DFT results

## CoTeBr [C2/m], neutral Co-on-Te antisite, 36-atom cell
r²SCAN+rVV10 results
remark: doubtful
average outward displacement of the defect's nearest neighbors: -0.100 Å
maximum host-atom displacement: 0.155 Å

## Nb2VCN2 [P3m1], neutral vanadium vacancy (next to 6 N), supercell size: 48 atoms
r2SCAN results
average outward displacement of the defect's nearest neighbors: 0.103 Å
maximum host-atom displacement: 0.107 Å

## HfPt2O6 [P-31m], neutral Pt vacancy, supercell size: 27 atoms
r2SCAN results
average outward displacement of the defect's nearest neighbors: 0.148 Å
maximum host-atom displacement: 0.157 Å

## Mg3Ir2RhSn3 [P-62m], neutral Sn vacancy, supercell size: 27 atoms
r2SCAN results
average outward displacement of the defect's nearest neighbors: -0.044 Å
maximum host-atom displacement: 0.250 Å

## BaSn2Ge2 [I4/mmm], neutral antisite Ge on the Sn sublattice, supercell size: 25 atoms
r2SCAN results
average outward displacement of the defect's nearest neighbors: -0.156 Å
maximum host-atom displacement: 0.159 Å

## MnMoP2 [P63/mmc], neutral P vacancy, supercell size: 32 atoms
PBEsol results
average outward displacement of the defect's nearest neighbors: 0.069 Å
maximum host-atom displacement: 0.144 Å

## MnO2 [Fd-3m], neutral Mn vacancy, 24-atom cell
r2SCAN results
remark: not the ground state
average outward displacement of the defect's nearest neighbors: 0.193 Å
maximum host-atom displacement: 0.326 Å

## La2CuZn4Al3 [P-4m2], neutral Al-on-La antisite, 30-atom cell
r2SCAN results
average outward displacement of the defect's nearest neighbors: 0.001 Å
maximum host-atom displacement: 0.319 Å

## W3MoGeSi7 [Imm2], neutral W vacancy (next to 2 Ge and 8 Si), 36-atom cell
r2SCAN results
average outward displacement of the defect's nearest neighbors: -0.053 Å
maximum host-atom displacement: 0.165 Å

## Sc2In3Ga3N8 [P3m1], neutral In vacancy (site 1 of 3), 48-atom cell
HSE06 results
average outward displacement of the defect's nearest neighbors: 0.151 Å
maximum host-atom displacement: 0.199 Å

## Zr6FeBi2 [P31m], neutral Zr vacancy (14-fold site), supercell size: 27 atoms
r2SCAN results
remark: doubtful: a label or description may not fit the structure that was computed
average outward displacement of the defect's nearest neighbors: -0.151 Å

## Pd4Ag [R-3m], neutral Pd vacancy (next to 12 Pd), supercell size: 35 atoms
r2SCAN results
average outward displacement of the defect's nearest neighbors: -0.047 Å
maximum host-atom displacement: 0.065 Å

## CaPt3Al2 [P6/mmm], neutral Pt vacancy, 36-atom cell
r2SCAN results
average outward displacement of the defect's nearest neighbors: -0.022 Å
maximum host-atom displacement: 0.106 Å

## FePd7 [Fm-3m], neutral Fe vacancy, supercell size: 32 atoms
r2SCAN results
average outward displacement of the defect's nearest neighbors: 0.021 Å
maximum host-atom displacement: 0.021 Å

## Ga3AlB4N8 [Cm], neutral Ga vacancy (site 1 of 2), supercell size: 32 atoms
r²SCAN+rVV10 results
average outward displacement of the defect's nearest neighbors: 0.018 Å
maximum host-atom displacement: 0.537 Å

## Zn4SnGeO8 [C2/m], neutral Zn vacancy (6-fold site), supercell size: 28 atoms
r2SCAN results
average outward displacement of the defect's nearest neighbors: 0.091 Å
maximum host-atom displacement: 0.184 Å

## Ti5Co2 [C2/c], neutral antisite Co on the Ti sublattice (13-fold site), supercell size: 28 atoms
r2SCAN results
average outward displacement of the defect's nearest neighbors: -0.070 Å
maximum host-atom displacement: 0.704 Å

## CaMgY2 [P4mm], neutral Y vacancy (next to 4 Mg and 8 Y), 32-atom cell
r2SCAN results
average outward displacement of the defect's nearest neighbors: -0.028 Å
maximum host-atom displacement: 0.246 Å

## Ti5NbC2N4 [P3m1], neutral N vacancy (site 1 of 4), 48-atom cell
r2SCAN results
average outward displacement of the defect's nearest neighbors: 0.008 Å
maximum host-atom displacement: 0.056 Å

## L21 DyAg2In, neutral Dy vacancy, supercell size: 32 atoms
PBEsol results
average outward displacement of the defect's nearest neighbors: -0.469 Å
maximum host-atom displacement: 0.469 Å

## Ti5MoCo4 [P4/mmm], neutral Ti vacancy (site 2 of 3), supercell size: 40 atoms
r2SCAN results
average outward displacement of the defect's nearest neighbors: -0.005 Å
maximum host-atom displacement: 0.275 Å

## Al6P3AsSb2 [Pm], neutral Sb vacancy (site 2 of 2), 24-atom cell
r2SCAN results
average outward displacement of the defect's nearest neighbors: -0.291 Å
maximum host-atom displacement: 0.465 Å

## pyrite CoS2, neutral Co vacancy, supercell size: 24 atoms
r2SCAN results
average outward displacement of the defect's nearest neighbors: 0.064 Å
maximum host-atom displacement: 0.072 Å

## Mg2Cd2S3Se [Cmmm], neutral S vacancy (next to 4 Cd and 2 Mg), 32-atom cell
r2SCAN results
average outward displacement of the defect's nearest neighbors: -0.161 Å
maximum host-atom displacement: 0.870 Å

## MgZn3S2Se2 [P3m1], neutral S vacancy (site 2 of 4), supercell size: 64 atoms
r2SCAN results
average outward displacement of the defect's nearest neighbors: -0.183 Å
maximum host-atom displacement: 0.685 Å

## Mg3Zn4S7 [Cm], neutral Mg vacancy (site 1 of 3), supercell size: 42 atoms
r2SCAN results
average outward displacement of the defect's nearest neighbors: -0.014 Å
maximum host-atom displacement: 0.068 Å

## Mn3Al4 [I4/mmm], neutral Mn vacancy (8-fold site), 35-atom cell
PBEsol results
average outward displacement of the defect's nearest neighbors: -0.134 Å
maximum host-atom displacement: 0.153 Å

## AuBiAs [P213], neutral antisite Au on the Bi sublattice, supercell size: 24 atoms
r2SCAN results
average outward displacement of the defect's nearest neighbors: -0.078 Å
maximum host-atom displacement: 0.233 Å

## ZrTi2VS8 [P-1], neutral Ti vacancy (site 1 of 2), 36-atom cell
r2SCAN results
average outward displacement of the defect's nearest neighbors: 0.094 Å
maximum host-atom displacement: 0.209 Å

## Sc3Cu7Zn2 [C2/m], neutral Sc vacancy (16-fold site), 36-atom cell
r2SCAN results
average outward displacement of the defect's nearest neighbors: -0.040 Å
maximum host-atom displacement: 0.380 Å

## Mg14ZnSi [P-6m2], neutral Mg vacancy (next to 10 Mg and 2 Zn), supercell size: 32 atoms
r2SCAN results
average outward displacement of the defect's nearest neighbors: -0.058 Å
maximum host-atom displacement: 0.222 Å

## MnCo4Ga3 [Pmmm], neutral antisite Ga on the Mn sublattice, supercell size: 32 atoms
r2SCAN results
remark: doubtful
average outward displacement of the defect's nearest neighbors: -0.015 Å
maximum host-atom displacement: 0.044 Å